Calculated properties

r2SCAN+DMFT at 600 K with a fixed double counting, paramagnetic gives Co4 Fe1 Pb1 Y12 (space group Immm, no. 71) (double counting: fixed, bands: r2scan, kelvin: 600) a DMFT spectral gap in the paramagnetic state of 0.0 eV, an effective mass enhancement from dynamical mean-field theory of 1.13, a γ per formula unit (DMFT) of 16.2 mJ/(mol K²), a largest long-lived local moment along one axis in paramagnetic DMFT of 0.51 Bohr magnetons and a maximum instantaneous local moment along a single axis (DMFT) of 1.83 Bohr magnetons.
r2SCANh gives B3 H12 Sc1 (space group Fm-3c, no. 226) a ΔHf of -0.3 eV/atom.
derived from DFT (r2SCAN) predicts that K2 O7 Se2 (space group C2/c, no. 15) (start: r²SCAN) has a r²SCAN bandgap before the G₀W₀ correction of 4.16 eV.
r2SCAN+DMFT at 600 K with a fixed double counting gives C2 Cr1 Mg2 N2 Zr1 (space group P63/mmc, no. 194) (double counting: fixed, bands: r2scan, kelvin: 600) a magnetic-ion contribution to the states at the poorer edge of the DMFT gap (0 if there is no gap or a wide band sets it) of 0.00 %.
r2SCAN gives C5 Ca2 Co5 Lu1 Y2 (space group P42/mmc, no. 131) a largest atomic magnetic moment of 1.52 Bohr magnetons, a net magnetization of 0.00 T, a magnitude of the spin polarisation P at the Fermi energy of 0.00 % and an energy of the lowest non-ferromagnetic order relative to the ferromagnetic state of -62.3 meV per magnetic atom.
r2SCAN gives MgIn2GeN4 (space group I-42m) a cell volume per atom of 14 Å³/atom.
r2SCAN gives CaZrSe3 (space group C2/m) a ΔHf of -1.8 eV/atom.
HSE06 predicts that SrN2 (strontium pernitride) (space group I4/mmm, no. 139) has a theoretical direct band gap of 1.70 eV.